First-principles data

RPBE on rescaled rev-vdW-DF2 geometries run on layer of atomic H on the Si-terminated MnP-type RhSi(011) surface, b<a<c, H areal density 10.1 nm⁻² (remark: the same calculation in rev-vdW-DF2 missed its lab check on pure metals) finished: average adsorption energy per hydrogen atom relative to ½ H₂(g), exothermic adsorption negative = -0.21 eV